DFT results

r2SCAN gives Ir3HgB2 [P6/mmm] a density of 16.74 g/cm³, a cohesive energy of 5.71 eV/atom and a states at Fermi level of 0.23 per eV per atom. r2SCAN+rVV10 predicts that Ag₃BiS₃ (silver bismuth sulfide) [P-1] has a density of 6.90 g/cm³, an energy above competing phases of 5 meV/atom and a cohesive energy of 3.27 eV/atom. r2SCAN+rVV10 predicts that RbBi₂F₇ (rubidium bismuth fluoride) [C2/m] has an energy of formation of -2.7 eV per atom. r2SCAN+rVV10 fit to orders gives SrMn₂Bi₂ intermetallic [I4/mmm] (transition: Néel) a mean-field Néel temperature by the fit to orders of 821 K, a Curie-Weiss temperature by the fit to orders of -1278 K, a magnon bandwidth by the fit to orders of 94 meV and a magnon speed by the fit to orders of 31.8 km/s.